Computed values

r2SCAN gives Zr2Co3Ga (P63/mmc) a net moment of 0.00 μB per atom.
r2SCAN gives RbZn$_3$(CO$_3$)$_4$ (R32, No. 155) a net moment of 0.05 μB per atom.
r²SCAN+rVV10 predicts that Mn$_2$Ga$_2$S$_5$ (P-3m1, No. 164) has a net moment of 0.00 μB per atom.
r2SCAN predicts that La$_5$Pb$_3$I (P6$_3$/mcm, No. 193) has a net moment of 0.22 μB per atom.
r2SCAN predicts that EuBi(PO$_4$)$_2$ (I-4m2, No. 119) has a net moment of 0.50 μB per atom.
r2SCAN predicts that MnCuAuZn (F-43m, No. 216) has a net moment of 1.01 μB per atom.
r²SCAN+U predicts that MgFeF$_4$ (C2/c, No. 15) has a net moment of 0.00 μB per atom.
r2SCAN gives Sc$_2$MoPt$_9$ (P4/mmm, No. 123) a net moment of 0.00 μB per atom.
r²SCAN+rVV10 predicts that CsTcHCl$_6$ (Cm, No. 8) has a net moment of 0.00 μB per atom.
r2SCAN gives VMnB$_4$ (P6/mmm, No. 191) a net moment of 0.36 μB per atom.
r2SCAN predicts that Fe$_2$Si (P-62m, No. 189) has a net moment of 1.43 μB per atom.
r²SCAN+U+rVV10 gives Rb2WBr5Cl (Fmm2) a net moment of 0.00 μB per atom.